* BaCa₄Sn₄Sr₃ (space group Pm, no. 6): GLLB-SC effective mass of electrons 0.25 m_e